SrPtWO6 (space group P312), (11-20) surface, 7.9 Å film by SCAN+rVV10 (remark: doubtful: a missing or small moment may come from starting with too little spin, or none) → ionization potential 6.00 eV
RbCsBr2F2 (space group I4mm, no. 107), (100) surface plane, thickness t = 4.2 Å by HSE06 hybrid DFT → ionization potential 5.79 eV